DFT results

Calculations on conversion of surface-bound cyclo[C(CHCH)CHCHCHCHCH] to cyclo[C(CHCH)CCHCHCHCH] by O adatoms, with OH* as co-product, on Ru(10-15) with rev-vdW-DF2 yield a C-H distance in the transition state (breaking bond) of 1.46 Å, a H-O distance in the transition state (forming bond) of 1.38 Å, a magnitude of the transition state's imaginary frequency (rigid slab) of 1693 cm-1, a net Bader charge on the adsorbate in the transition state of -1.66 e and a zero-point correction to the forward barrier of -0.22 eV. Calculations on the reaction CH3C(CH2)CH2* → tmm* + H* on Mo(111) (tmm: trimethylenemethane) with rev-vdW-DF2 yield a C-H distance in the transition state (breaking bond) of 1.51 Å, a magnitude of the transition state's imaginary frequency (rigid slab) of 899 cm-1, a net Bader charge on the adsorbate in the transition state of -0.92 e and a zero-point correction to the forward barrier of -0.14 eV. With rev-vdW-DF2, we obtain for the reaction Rh(C2H4)2(Cp)* → Rh(cyclo[CCHCHCHCH])(C2H4)2* + H* on Rh(111) precovered with 12.7 H per nm² (1.57 nm² cell) a C-H distance in the transition state (breaking bond) of 1.56 Å, a magnitude of the transition state's imaginary frequency (rigid slab) of 633 cm-1, a net Bader charge on the adsorbate in the transition state of 0.16 e and a zero-point correction to the forward barrier of -0.14 eV. With rev-vdW-DF2, we obtain for the reaction C2H5* + O* → C2H4* + OH* on Ir(211) a C-H distance in the transition state (breaking bond) of 1.36 Å, a H-O distance in the transition state (forming bond) of 1.42 Å, a magnitude of the transition state's imaginary frequency (rigid slab) of 1387 cm-1, a net Bader charge on the adsorbate in the transition state of -0.61 e and a zero-point correction to the forward barrier of -0.14 eV.